[r2SCAN on r2SCAN+rVV10 geometries] am-InGaZnO₄ with a surface OH concentration of 6.9 per nm², surface Zn atom (bonded to 4 O; 0.8 Å below the adsorbate-free surface's top heavy atom) beside intact adsorbed MgCp2, adsorbed at a surface density of 0.86 × 10¹⁴ per cm² (remark: one small patch, and a learned potential made the glass; the surface is metastable, as it has a lower form; partly dissociated, with a bond stretched by over 18%; a bond of the surface opens): Bader charge of Zn (ground state) = 1.31 e, Bader charge of Zn (with the core hole, counting its charge) = 1.91 e
[r2SCAN-D4//ωB97X-D3(BJ)] appearance of N⁺ from gaseous C₂N₂ under electron impact (co-products: NCC + 2 e⁻), parent molecule: cyanogen: thermochemical threshold energy at 0 K = 23.25 eV
[PBEsol on HSE06 geometries] Si2N2O (Cmc21), Al on Si's site next to interstitial H, charge -1, spin 1/2, about C1 symmetry (remark: this charge is never the stable one): net spin on all the Al atoms = 0.00 electrons, net spin on all the H atoms = 0.81 electrons, net spin on all the N atoms = 0.12 electrons, net spin on all the O atoms = 0.06 electrons, net spin on all the Si atoms = 0.01 electrons
[r2SCAN with spin–orbit coupling] YRu₃B₂ (P6/mmm, #191), geometry optimized at the r²SCAN level: ballistic conductance per area (across the (0001) plane) = 0.751 ×10¹⁵ S/m², ballistic conductance per area (across the (10-10) plane) = 0.572 ×10¹⁵ S/m², ballistic conductance per area (across the (11-20) plane) = 0.572 ×10¹⁵ S/m², ballistic conductance per area (across the (10-11) plane) = 0.716 ×10¹⁵ S/m²